Zn₇Hg₈MgO₁₆ (C2/m) | r2SCANh | volume 13.4 Å³/atom
Nb₃S₂ (I4/mmm) | r2SCAN+rVV10 | volume 17.2 Å³/atom